SOGGA gives Cr2Co3Ir3 (Fmmm) (+2.25% uniaxial strain along [100], other dimensions held) (remark: doubtful) a density of states within about 0.2 eV of the Fermi level of 0.979 states/eV per atom, a spin polarisation near the Fermi level of 36.89 % and a largest spin moment on one atom of 1.715 μB.
LDA (VWN) gives Mg4In3Sn (P4/mmm, no. 123) (on the lattice of Mg4In3Ga) (remark: doubtful) a density of states within about 0.2 eV of the Fermi level of 0.403 states/eV per atom.
r2SCAN meta-GGA gives Ti3Fe2Pd (P4/mmm, no. 123) (+3% biaxial strain in the (001) plane) a density of states within about 0.2 eV of the Fermi level of 0.769 states/eV per atom and a mean in-plane stress, positive in tension of 6.630 GPa.
vdW-DF-cx predicts that WRuCu (I4mm) has a density of states within about 0.2 eV of the Fermi level of 0.958 states/eV per atom and a mean Fermi velocity of 2.172 10⁵ m/s.
WC gives Ru3PtNiAl5 (P4mm) a density of states within about 0.2 eV of the Fermi level of 0.432 states/eV per atom.
r2SCAN meta-GGA gives Ti3Co2NiSi3 (Cm, no. 8) (-0.75% biaxial strain in the (001) plane) a density of states within about 0.2 eV of the Fermi level of 0.491 states/eV per atom, an energy relative to the unstrained cell of 1.272 meV/atom and a mean in-plane stress, positive in tension of -1.851 GPa.
TM gives TaNbMn2Ni4 (P4/mmm, no. 123) a density of states within about 0.2 eV of the Fermi level of 0.695 states/eV per atom, a spin polarisation near the Fermi level of -42.79 % and a largest spin moment on one atom of 2.514 μB.
BLYP gives LaPtAlO6 (P312, no. 149) (-2% biaxial strain in the (10-10) plane) a density of states within about 0.2 eV of the Fermi level of 0.905 states/eV per atom, an energy relative to the unstrained cell of 6.331 meV/atom and a mean in-plane stress, positive in tension of -3.794 GPa.
mBEEF predicts that MgSiB4 (P6/mmm) has a density of states within about 0.2 eV of the Fermi level of 0.155 states/eV per atom.
BLYP gives W2MoGe2Si4 (Fmm2, no. 42) (+4.5% shear strain between [001] and [100]) a density of states within about 0.2 eV of the Fermi level of 0.154 states/eV per atom.
r2SCAN meta-GGA predicts that Ta5Nb4 (I4/mmm, no. 139) (-1.5% uniaxial strain along [001]) has a density of states within about 0.2 eV of the Fermi level of 1.335 states/eV per atom, an energy relative to the unstrained cell of 2.083 meV/atom and a uniaxial stress, positive in tension of -2.257 GPa.
r2SCAN meta-GGA gives ZrCoPtAl (F-43m) (on the lattice of TiCoPtAl) a density of states within about 0.2 eV of the Fermi level of 0.188 states/eV per atom, a mean Fermi velocity of 4.061 10⁵ m/s, a spin polarisation near the Fermi level of 60.75 % and a largest spin moment on one atom of 1.652 μB.
SCAN predicts that WMn2Ge (P4/mmm) (+2.25% biaxial strain in the (001) plane, other dimensions held) has a density of states within about 0.2 eV of the Fermi level of 0.288 states/eV per atom, a mean Fermi velocity of 4.243 10⁵ m/s, an energy relative to the unstrained cell of 23.59 meV/atom and a mean in-plane stress, positive in tension of 13.00 GPa.
BEEF-vdW gives ordered W0.5Mo2.5Al (P-4m2, no. 115) a density of states within about 0.2 eV of the Fermi level of 0.459 states/eV per atom.
r2SCAN meta-GGA predicts that Ca6Mg2CN (P4/mmm, no. 123) (at 1 GPa) has a density of states within about 0.2 eV of the Fermi level of 0.830 states/eV per atom.
r2SCAN meta-GGA gives CoNi3Si2 (P-6m2, no. 187) a density of states within about 0.2 eV of the Fermi level of 0.615 states/eV per atom.
mBEEF gives ordered Hf0.5Ti2.5Ge2 (P4/m, no. 83) a density of states within about 0.2 eV of the Fermi level of 0.803 states/eV per atom.
WC predicts that Hf3TaC2N2 (R-3m, no. 166) (remark: doubtful: the k-mesh, or the interpolation on it, may be too coarse) has a density of states within about 0.2 eV of the Fermi level of 0.273 states/eV per atom.
HSE06 hybrid DFT predicts that NbS (P-6m2) (+1% biaxial strain in the (10-10) plane) has a density of states within about 0.2 eV of the Fermi level of 0.521 states/eV per atom, a mean Fermi velocity of 6.787 10⁵ m/s, an energy relative to the unstrained cell of 3.561 meV/atom and a mean in-plane stress, positive in tension of 3.789 GPa.
r2SCAN meta-GGA predicts that SrMoS3 (Pm-3m) (at 6 GPa) has a density of states within about 0.2 eV of the Fermi level of 0.458 states/eV per atom.
MN12-SX gives Pt3Al (Pm-3m, no. 221) (+1.6% biaxial strain in the (110) plane, other dimensions held) a density of states within about 0.2 eV of the Fermi level of 0.512 states/eV per atom and a mean Fermi velocity of 5.225 10⁵ m/s.
GGA-PBEsol gives Ni2CuAl5 (P2, no. 3) a density of states within about 0.2 eV of the Fermi level of 0.326 states/eV per atom.
vdW-DF3-opt1 gives LaNiO3 (R-3c, no. 167) (+3% biaxial strain in the (0001) plane) a density of states within about 0.2 eV of the Fermi level of 0.454 states/eV per atom.
GGA-PBEsol gives In4Bi (Cmce, no. 64) (remark: doubtful) a density of states within about 0.2 eV of the Fermi level of 0.439 states/eV per atom.
GGA-PBEsol predicts that Sc2AsSb (P63/mmc) has a density of states within about 0.2 eV of the Fermi level of 0.270 states/eV per atom, a shear modulus (Hill average) of 45.99 GPa, a Young's modulus (Hill average) of 116.2 GPa, an elastic constant C11 of 122.0 GPa, an elastic constant C12 of 51.12 GPa and an elastic constant C13 of 64.32 GPa.
HISS predicts that Zr2InN (P6_3/mmc, no. 194) (-0.8% biaxial strain in the (0001) plane) has a density of states within about 0.2 eV of the Fermi level of 0.339 states/eV per atom, an energy relative to the unstrained cell of 2.207 meV/atom and a mean in-plane stress, positive in tension of -2.249 GPa.
PBEsol+SOC gives Mg4RuAg3 (P4/mmm) a density of states within about 0.2 eV of the Fermi level of 0.556 states/eV per atom.
GGA-PBEsol gives La2GaAl2Pb (P-6m2, no. 187) (on the lattice of La2GaAl2Ge) a density of states within about 0.2 eV of the Fermi level of 0.412 states/eV per atom.
SCAN predicts that Re3Ir (Pm-3m, no. 221) (-1% biaxial strain in the (001) plane) has a density of states within about 0.2 eV of the Fermi level of 0.650 states/eV per atom, a mean Fermi velocity of 6.178 10⁵ m/s, an energy relative to the unstrained cell of 5.529 meV/atom and a mean in-plane stress, positive in tension of -6.529 GPa.
PBEsol+SOC gives WCoNiCu (Pmmm) a density of states within about 0.2 eV of the Fermi level of 1.524 states/eV per atom.
r2SCAN meta-GGA predicts that W5Cu (C2/m, no. 12) has a density of states within about 0.2 eV of the Fermi level of 0.534 states/eV per atom.
OFR2 predicts that Cr (Im-3m) (-1% biaxial strain in the (001) plane) has a density of states within about 0.2 eV of the Fermi level of 0.649 states/eV per atom, a mean Fermi velocity of 5.529 10⁵ m/s, an energy relative to the unstrained cell of 4.313 meV/atom and a mean in-plane stress, positive in tension of -6.331 GPa.